Computed values

With DFT (r2SCAN), we obtain for Ga2Al2N3As in Cmm2, #35 a ρ_calc of 4.811 g/cm³, an average nearest-neighbor distance of 2.012 Å, a lattice constant a of 6.674 Å, a b of 6.785 Å, a c of 4.731 Å and a mean distance d_avg of the 4 nearest atoms from the As site of 2.263 Å.
With r2SCAN+D4, we obtain for SiTe in Cmc21 (-1% biaxial strain in the (010) plane) an average volume per atom of 28.6 Å³/atom.